DFT results

At the PBE+U level, the (100) surface of LiCuO2 [C2/m] (12.5 Å film) (remark: doubtful: it includes the strain energy of another functional's geometry) shows a surface energy σ of 0.11 J/m². According to AM05, an indium atom occupying a copper lattice site (In_Cu) in tetragonal CuSn3O4 [P4mm] (substitution level 1/4) (remark: doubtful: it includes the strain energy of another functional's geometry) has a substitutional energy of -1.40 eV.